DFT results

PdRu8 [I4/mmm]; PBEsol; lowest q = 0 optical phonon frequency ν_opt (minus sign if imaginary): 136.7 cm-1
Ga6PAs5 [R3]; GFN1-xTB (tight binding); lowest q = 0 optical phonon frequency ν_opt (minus sign if imaginary): 50.20 cm-1
Si4Ge3Sn [Pmm2], +4.5% biaxial strain in the (010) plane; SevenNet-l3i5 (machine-learned potential); lowest q = 0 optical phonon frequency ν_opt (minus sign if imaginary): 76.84 cm-1
Co6Cu3AlIn2 [C2/m]; PET-OMat-S (machine-learned potential); lowest q = 0 optical phonon frequency ν_opt (minus sign if imaginary): 71.09 cm-1
UIrGa5 [P4/mmm], +1.5% [100] uniaxial strain; r2SCAN; lowest q = 0 optical phonon frequency ν_opt (minus sign if imaginary): 97.47 cm-1
Ga4Al3As7 [C2], C2 order with 62% unlike pairs; PBEsol; lowest q = 0 optical phonon frequency ν_opt (minus sign if imaginary): 73.16 cm-1
Cd7BeS6Se2 [P3m1]; SevenNet-0 (machine-learned potential); lowest q = 0 optical phonon frequency ν_opt (minus sign if imaginary): 12.78 cm-1
Cs2PbClI3 [Immm]; PBEsol; lowest q = 0 optical phonon frequency ν_opt (minus sign if imaginary): -27.60 cm-1
KTaSe2 [P63/mmc]; MACE-MPA-0 (machine-learned potential); lowest q = 0 optical phonon frequency ν_opt (minus sign if imaginary): 28.79 cm-1
Cd7Sn2 [P-31m]; MACE-MPA-0 (machine-learned potential); lowest q = 0 optical phonon frequency ν_opt (minus sign if imaginary): 18.52 cm-1
YAgSe2 [R-3m]; PBEsol; lowest q = 0 optical phonon frequency ν_opt (minus sign if imaginary): 50.18 cm-1
ZrB12 [Fm-3m]; PBEsol+D3(BJ)-ATM; lowest q = 0 optical phonon frequency ν_opt (minus sign if imaginary): 182.4 cm-1
Cu3IrCd8 [Pm-3m]; PET-OMat-S (machine-learned potential); lowest q = 0 optical phonon frequency ν_opt (minus sign if imaginary): 64.23 cm-1
PdIr2Si2 [P-3m1]; r2SCAN; lowest q = 0 optical phonon frequency ν_opt (minus sign if imaginary): 112.5 cm-1
CClN [Pmmn], under 1.5 GPa; LDA; lowest q = 0 optical phonon frequency ν_opt (minus sign if imaginary): 93.75 cm-1
SnAsO4F [C2/m]; SevenNet-0 (machine-learned potential); lowest q = 0 optical phonon frequency ν_opt (minus sign if imaginary): -79.10 cm-1
NbZnCd2In3 [C2/m]; MACE-MPA-0 (machine-learned potential); lowest q = 0 optical phonon frequency ν_opt (minus sign if imaginary): 26.52 cm-1
Fe7Co [R-3m]; EAM (force field); lowest q = 0 optical phonon frequency ν_opt (minus sign if imaginary): 139.8 cm-1
BaPbAg2Te2F2 [P4mm]; PET-MAD-S 1.6 (machine-learned potential); lowest q = 0 optical phonon frequency ν_opt (minus sign if imaginary): -48.78 cm-1
Zr3MoSe6 [R-3]; PET-OMat-S (machine-learned potential); lowest q = 0 optical phonon frequency ν_opt (minus sign if imaginary): 98.51 cm-1
ScPd5Al4 [P4/mmm]; PBEsol; lowest q = 0 optical phonon frequency ν_opt (minus sign if imaginary): 59.74 cm-1
ordered In0.5Ga0.5Sb [P3m1]; LDA; lowest q = 0 optical phonon frequency ν_opt (minus sign if imaginary): 33.15 cm-1
KHgSe [C2/m]; PBEsol; lowest q = 0 optical phonon frequency ν_opt (minus sign if imaginary): 45.42 cm-1
Ti6C3N2 [C2/m]; GFN1-xTB (tight binding); lowest q = 0 optical phonon frequency ν_opt (minus sign if imaginary): 196.0 cm-1